Computed values

When Zr4SnPN2(11-20) [P-6m2, #187] (thickness t = 8.3 Å) is calculated with HSE12s, the electron work function is 3.31 eV.
We ran r²SCAN on W substituting for Si in chalcopyrite MgSiP2 [I-42d] (1 in 10) and found that its substitution energy is 2.30 eV.
When Pt5Zn2Al [Pbam] is calculated with r²SCAN, the mean atomic volume is 14.5 Å³ per atom.
When Zr3GeO8 [I-42m, #121] is calculated with B3PW91, the calculated widest gap in the density of states around E_F is 6.064 eV and the calculated gap between the highest occupied and lowest unoccupied levels is 6.064 eV.
We ran r²SCAN on RhCu2In [I-4m2] and found that its mean atomic volume is 14.2 Å³ per atom.
We ran r²SCAN on AgCu5 [Cmmm, #65] and found that its formation enthalpy is 0.07 eV per atom.
When HgO (mercury monoxide) [C2/c, #15] is calculated with rev-vdW-DF2 (remark: doubtful), the orientationally averaged effective hole mass (harmonic average) is 1.088 m₀.
We ran r²SCAN on a neutral gallium vacancy (site 1 of 3) in Ga3Al3P4As2 [P3m1, #156] (48 atoms/cell) and found that its mean outward displacement of first-shell atoms from the defect site is 0.004 Å and its greatest distance moved by any host atom is 0.044 Å.
We ran r²SCAN on Y4Zr3O12 [P-1, #2] and found that its lattice parameter a is 6.323 Å, its cell parameter along the b axis is 6.372 Å, its unit cell dimension c is 6.551 Å, its D_calc is 5.409 g cm⁻³, its mean nearest-neighbour distance is 2.120 Å and its mean Zr–neighbor distance (6 nearest neighbors) is 2.121 Å.
We ran HSE12s+SOC on In4AlP2Sb3(100) [C2, #5] (thickness t = 4.9 Å) (remark: doubtful: the gap is so narrow that the bands may be crossed or inverted) and found that its calculated energy gap is 0.13 eV.
We ran r²SCAN on RuCo8 [I4/mmm, #139] and found that its net magnetization is 1.78 μ_B/atom.
When Nb5As4 [I4/m, #87] is calculated with PBEsol+DMFT, the largest screened d-shell local moment in the paramagnetic phase is 0.087 μB and the maximum instantaneous local moment of a d shell is 1.721 μB.